Simulation summary

transition-state theory on r2SCAN+rVV10 with RPBE's prefactor run on single Ta adatom on the Fe(100) surface (remark: this method missed its lab check on barriers) finished: rate per path of hopping in the easiest direction (25 °C) = 56 s⁻¹, rate per path of hopping in the easiest direction (100 °C) = 6900 s⁻¹, rate per path of hopping in the easiest direction (250 °C) = 1.7e+06 s⁻¹, rate per path of hopping in the easiest direction (400 °C) = 3.5e+07 s⁻¹
transition-state theory on r2SCAN+rVV10 run on lone chlorine adatom on monolayer WS2 (remark: this method missed its lab check on barriers; the prefactor is assumed, and may be tenfold off) finished: rate per path of hopping in the easiest direction (25 °C) = 9.4e+08 s⁻¹, rate per path of hopping in the easiest direction (100 °C) = 6.9e+09 s⁻¹, rate per path of hopping in the easiest direction (250 °C) = 7.2e+10 s⁻¹, rate per path of hopping in the easiest direction (400 °C) = 2.9e+11 s⁻¹
transition-state theory on HSE06//r2SCAN+rVV10 with r2SCAN+rVV10's prefactor run on individual Zn adatom on the (2×1) reconstruction of Ge(100) with all dimer atoms singly H-terminated (remark: the same calculation in r2SCAN+rVV10 missed its lab check on barriers; only a scale, as the barrier is under 3 kT) finished: rate per path of hopping in the easiest direction (25 °C) = 8.9e+11 s⁻¹, rate per path of hopping in the easiest direction (100 °C) = 1.1e+12 s⁻¹, rate per path of hopping in the easiest direction (250 °C) = 1.4e+12 s⁻¹, rate per path of hopping in the easiest direction (400 °C) = 1.6e+12 s⁻¹
transition-state theory on RPBE with r2SCAN+rVV10's prefactor run on isolated Mn adatom on Al(111) under 1.5% biaxial tensile strain (remark: not checked against measurements; only a scale, as the barrier is under 3 kT) finished: rate per path of hopping in the easiest direction (25 °C) = 5.2e+11 s⁻¹, rate per path of hopping in the easiest direction (100 °C) = 7e+11 s⁻¹, rate per path of hopping in the easiest direction (250 °C) = 9.9e+11 s⁻¹, rate per path of hopping in the easiest direction (400 °C) = 1.2e+12 s⁻¹
transition-state theory on r2SCAN+rVV10 run on single N adatom on the Os(0001) surface (remark: this method missed its lab check on barriers) finished: rate per path of hopping in the easiest direction (25 °C) = 4.4e-05 s⁻¹, rate per path of hopping in the easiest direction (100 °C) = 0.14 s⁻¹, rate per path of hopping in the easiest direction (250 °C) = 1400 s⁻¹, rate per path of hopping in the easiest direction (400 °C) = 230000 s⁻¹
transition-state theory on rev-vdW-DF2 run on one manganese atom adsorbed on a 1T-phase SnS2 monolayer (remark: the same calculation in r2SCAN+rVV10 missed its lab check on barriers; a closer site of lower spin may have been missed; the prefactor is assumed, and may be tenfold off) finished: rate per path of hopping in the easiest direction (25 °C) = 5.5e-06 s⁻¹, rate per path of hopping in the easiest direction (100 °C) = 0.029 s⁻¹, rate per path of hopping in the easiest direction (250 °C) = 560 s⁻¹, rate per path of hopping in the easiest direction (400 °C) = 140000 s⁻¹
transition-state theory on PBEsol with r2SCAN+rVV10's prefactor run on single Pb adatom on the Mo(110) surface (remark: the same calculation in r2SCAN+rVV10 missed its lab check on barriers) finished: rate per path of hopping in the easiest direction (25 °C) = 9.5e+06 s⁻¹, rate per path of hopping in the easiest direction (100 °C) = 1e+08 s⁻¹, rate per path of hopping in the easiest direction (250 °C) = 1.5e+09 s⁻¹, rate per path of hopping in the easiest direction (400 °C) = 6.7e+09 s⁻¹
transition-state theory on r2SCAN+rVV10 run on one Co adatom on the Ag(111) surface biaxially compressed by 1.5% (remark: not checked against measurements; only a scale, as the barrier is under 3 kT) finished: rate per path of hopping in the easiest direction (25 °C) = 2.8e+11 s⁻¹, rate per path of hopping in the easiest direction (100 °C) = 4.1e+11 s⁻¹, rate per path of hopping in the easiest direction (250 °C) = 6.6e+11 s⁻¹, rate per path of hopping in the easiest direction (400 °C) = 8.5e+11 s⁻¹